Calculated properties

r2SCAN run on tetragonal Fe2Pt3Ag in P4/mmm finished: Fe 3d contribution to N(E_F) in states per eV per Fe atom = 1.07, Pt 5d contribution to N(E_F) in states per eV per Pt atom = 0.32, Ag 4d contribution to N(E_F) in states per eV per Ag atom = 0.084